DFT results

[r2SCAN-D4/SMD//B3LYP-D4] the aqueous cleavage of the Zr-N bond of ZrF3-NHZr(OH)3 (a cluster model of the oxidised surface of a nitride of Zr) by water, 3 further explicit waters, in pure water, hydrolysis (remark: this method missed its lab check; the change with temperature is unreliable; the metal has fewer neighbors than in many solids, so may react far more easily than its film; the metal may hold too few waters; ωB97M-V's barriers on metals are below measured ones; forms with a further bridge, which can be much lower, were left out): per-bond log10 TST rate (rate in s⁻¹) in water alone at T = 80 °C = 4.9, per-bond log10 TST rate (rate in s⁻¹) in water alone at T = 160 °C = 6.5